## amorphous InGaZnO4, O atom (bonded to 1 In, 1 Ga and 2 Zn; 3.88 Å from the defect) at an O vacancy (charge +2; the missing O was bonded to 1 In, 1 Ga and 1 Zn; nearest metals In at 2.1 Å, Ga at 2.3 Å, Zn at 2.4 Å, In at 3.0 Å and In at 3.4 Å)
r²SCAN results
remark: not checked against measurements; a learned potential made the glass; without the cell's charged background, about 0.2 eV higher per unit of positive charge; with the core hole its sign may differ
O 1s binding energy shift in the initial-state approximation, relative to the O mean in the pristine film: 0.04 eV
initial-state oxygen 1s core-electron binding energy minus that of the same atom without the defect: 0.13 eV